Q: What does r2SCAN give for Ir [Fm-3m] (under [100] uniaxial tensile stress) (remark: past the first instability in r2SCAN)?
A: The interatomic distance for the most elongated Ir–Ir neighbor pair under 27.5% tensile strain is 3.050 angstrom and the interatomic distance for the most elongated Ir–Ir neighbor pair under 30% tensile strain is 3.085 angstrom.